Calculated properties

| Formula | Symmetry | System | Theory | Remark | Result |
|---|---|---|---|---|---|
| AlN | P6₃mc | interstitial Mg at the threading screw (c-type) dislocation, b = [0001], line direction [0001], lowest-energy core found, one defect every 10.0 Å along the line | r2SCAN | not checked against measurements | core-site defect level (+1/0) above bulk E_v 1.75 eV; core-site defect level (0/-1) above bulk E_v 3.01 eV; bulk defect level (+2/0) above E_v 4.13 eV; bulk defect level (0/-1) above E_v 4.74 eV |
| SiC | F4̄3m | N on Si's site at the Si core of the Lomer edge dislocation, Burgers vector 1/2⟨110⟩, line along ⟨110⟩, glide plane (001), core structure: 5/7 ring, one defect per 12.3 Å of line | r2SCAN | not checked against measurements; the crystal between the cell's cores is strongly sheared | core-site defect level (+1/0) above bulk E_v 1.57 eV; bulk defect level (+1/0) above E_v 1.35 eV |
| InP | F4̄3m | In on P's site at the In core of the 90° Shockley partial, Burgers vector 1/6⟨112⟩, line along ⟨110⟩, glide plane (111), core structure: glide set, with the double-period reconstruction, one defect per 16.7 Å of line | r2SCAN | not checked against measurements | core-site defect level (+1/0) above bulk E_v 0.59 eV; bulk defect level (+1/0) above E_v 0.49 eV; bulk defect level (0/-1) above E_v 0.75 eV |
| GaN | P6₃mc | Li on Ga's site at the perfect basal screw dislocation, Burgers vector 1/3⟨11-20⟩, line along ⟨11-20⟩, core structure: shuffle set, in the middle of a six-membered ring, one defect per 12.7 Å of line | r2SCAN | not checked against measurements | core-site defect level (0/-1) above bulk E_v 0.51 eV; core-site defect level (-1/-2) above bulk E_v 1.10 eV; bulk defect level (0/-1) above E_v 0.25 eV; bulk defect level (-1/-2) above E_v 0.72 eV |
| Si | Fd-3m | interstitial Hf at the 30° Shockley partial, Burgers vector 1/6⟨112⟩, line along ⟨110⟩, glide plane (111), core structure: glide set, with its core atoms paired along the line, one defect per 15.4 Å of line | HSE06 on r2SCAN geometries | not checked against measurements | bulk defect level (+1/0) above E_v 0.95 eV; bulk defect level (0/-1) above E_v 1.10 eV |
| GaAs | F4̄3m | As on Ga's site at the perfect screw dislocation, Burgers vector 1/2⟨110⟩, line along ⟨110⟩, core structure: glide set, reconstructed with a double period, one defect per 16.0 Å of line | r2SCAN | not checked against measurements | core-site defect level (+2/+1) above bulk E_v 0.26 eV; core-site defect level (+1/0) above bulk E_v 0.37 eV; core-site defect level (0/-2) above bulk E_v 0.67 eV; bulk defect level (+2/+1) above E_v 0.22 eV; bulk defect level (+1/0) above E_v 0.61 eV |
| ZnTe | F4̄3m | interstitial H at the Te core of the 30° Shockley partial, Burgers vector 1/6⟨112⟩ on the (111) glide plane, line ∥ ⟨110⟩, lowest core energy found, defect spacing 17.3 Å along the line | HSE06 on r2SCAN geometries | not checked against measurements; includes the potential of a charged line, which depends on the cell | core-site defect level (+1/-1) above bulk E_v 1.83 eV |